Calculations on the Sn_P defect (next to 2 Al and 2 B) in Al₃BP₃As [Pmm2] (site fraction 1/12) with r²SCAN+D3(BJ)-ATM yield a cell spin magnetic moment of 1 Bohr magnetons and a largest on-site spin moment of 0.090 Bohr magnetons.